[r2SCAN ΔSCF on r2SCAN+rVV10 geometries] hydroxylated α-cristobalite SiO2(101) (single silanols, 4.9 OH/nm²), C atom (in C2H7Si; bonded to 3 H and Si; one of 2 alike) of the adsorbed product of the step O-SiMe2(NMe2)* → O-SiHMe2* + MeN=CH2 (earlier: SiMe2(NMe2)2 binds at O-H and loses NMe2 as HNMe2), surface coverage 0.61 nm⁻² (remark: its lab check passed, but had no case like this; the product may have lower forms): core-level C 1s binding energy (from the vacuum level of the adsorbate-free surface, calibrated to one measured line) = 289.88 eV
[RPBE ΔSCF on r2SCAN+rVV10 geometries] (2×2)-O_hcp/Ru(0001) at θ_O = 0.25, C atom (bonded to H and 2 C, and to Ru of the surface; C-C 1.42 to 1.51 Å, C-surface Ru 2.17 Å) of intact adsorbed thiophene, surface coverage 0.99 nm⁻² (remark: its lab check passed, but had no case like this; partly dissociated, with a bond stretched by over 18%; a bond of the surface opens): core-level C 1s binding energy (from the Fermi level, calibrated to one measured line) = 283.87 eV
[r2SCAN ΔSCF on r2SCAN+rVV10 geometries] hydroxylated monoclinic HfO2(-111), with 2.3 terminal OH and 2.3 bridging OH per nm², C atom (bonded to O and Ru; one of 3 alike) of intact adsorbed tricarbonyl(2,3-dimethylbutadiene)ruthenium, coverage 0.76 per nm² (remark: its lab check passed, but had no case like this; less sure, as electrons probably drifted into a level that the hole pulls down): core-level C 1s binding energy (from the vacuum level of the adsorbate-free surface, calibrated to one measured line) = 292.99 eV
[RPBE ΔSCF on r2SCAN+rVV10 geometries] Ir(111)-(2×2) with 0.25 ML of O in fcc sites, C atom (in C5H5Ru; bonded to H, 2 C and Ru; one of 5 alike) of the adsorbed product of the step RuCp2 → Ru(C5H5)* + C5H5*, surface coverage 0.98 nm⁻² (remark: its lab check passed, but had no case like this; the product may have lower forms): core-level C 1s binding energy (from the Fermi level, calibrated to one measured line) = 284.41 eV
[r2SCAN ΔSCF on r2SCAN+rVV10 geometries] Si(100)-(2×1) with the dangling bond of every dimer atom saturated by one H, C atom (in C9H24HfN3; bonded to 3 H and N; one of 3 alike) of the adsorbed product of the step Si-H* + Hf(NEtMe)4 → Si-Hf(NEtMe)3* + HNEtMe, surface coverage 0.85 nm⁻² (remark: its lab check passed, but had no case like this; the product may have lower forms): core-level C 1s binding energy (from the vacuum level of the adsorbate-free surface, calibrated to one measured line) = 290.36 eV
[PBEsol ΔSCF on r2SCAN+rVV10 geometries] TiN(100) (clean surface), C atom (bonded to 3 H and C) of intact adsorbed EtCOOH, surface coverage 0.86 nm⁻² (remark: its lab check passed, but had no case like this; at best metastable, as a reacted form is lower; the hole is probably overscreened in this small cell; a charge-transfer final state, so the main line may lie higher): core-level C 1s binding energy (from the Fermi level, calibrated to one measured line) = 286.64 eV
[HSE06 ΔSCF on r2SCAN+rVV10 geometries] hydroxylated α-Al2O3(0001) slab carrying 15.3 bridging OH groups per square nanometer of surface, C atom (in C10H14IrO4; bonded to O and 2 C; C-O 1.28 Å, C-C 1.40 to 1.50 Å; one of 2 alike) of the adsorbed product of the step O-H* + Ir(acac)3 → O-Ir(acac)2* + Hacac, surface coverage 0.73 nm⁻² (remark: its lab check passed, but had no case like this; the product may have lower forms; less sure, as electrons probably drifted into a level that the hole pulls down): core-level C 1s binding energy (from the vacuum level of the adsorbate-free surface, calibrated to one measured line) = 291.20 eV
[PBEsol ΔSCF on r2SCAN+rVV10 geometries] bare W(110), C atom (bonded to H and 2 C, and to W of the surface; C-C 1.44 to 1.46 Å, C-surface W 2.51 Å) of intact adsorbed pyridine, coverage 0.88 per nm² (remark: its lab check passed, but had no case like this): core-level C 1s binding energy (from the Fermi level, calibrated to one measured line) = 284.66 eV
[r2SCAN ΔSCF on r2SCAN+rVV10 geometries] NiAl(110) (clean surface), C atom (bonded to 3 H and N; one of 3 alike) of intact adsorbed NMe3, surface coverage 1.08 nm⁻² (remark: its lab check passed, but had no case like this; the hole is probably overscreened in this small cell): core-level C 1s binding energy (from the Fermi level, calibrated to one measured line) = 286.01 eV
[PBEsol ΔSCF on r2SCAN+rVV10 geometries] amorphous InGaZnO4 with 6.9 OH per nm², C atom (in C2H6Si; bonded to 3 H and Si; C-Si 1.88 Å) of the adsorbed product of the step O-H* + O-SiMe2(NMe2)* → (O)2SiMe2* + HNMe2 (earlier: SiMe2(NMe2)2 binds at O-H and loses NMe2 as HNMe2), coverage 0.86 per nm² (remark: its lab check passed, but had no case like this; one small patch, and a learned potential made the glass; the surface is metastable, as it has a lower form; the product may have lower forms): core-level C 1s binding energy (from the vacuum level of the adsorbate-free surface, calibrated to one measured line) = 288.74 eV
[PBEsol ΔSCF on r2SCAN+rVV10 geometries] bare C54-TiSi2(001), C atom (bonded to H, 2 C and Co, and to Ti of the surface; C-C 1.43 Å, C-Co 2.16 Å, C-surface Ti 2.33 Å) of intact adsorbed CoCp2, coverage 0.64 per nm² (remark: its lab check passed, but had no case like this; the thin slab distorts; the surface is metastable, as it has a lower form; partly dissociated, with a bond stretched by over 18%): core-level C 1s binding energy (from the Fermi level, calibrated to one measured line) = 284.69 eV
[HSE06 ΔSCF on r2SCAN+rVV10 geometries] bare monoclinic ZrO2(-111), C atom (bonded to O and 2 C) of intact adsorbed acetylacetone (enol), coverage 0.75 per nm² (remark: its lab check passed, but had no case like this; at best metastable, as a reacted form is lower): core-level C 1s binding energy (from the vacuum level of the adsorbate-free surface, calibrated to one measured line) = 291.20 eV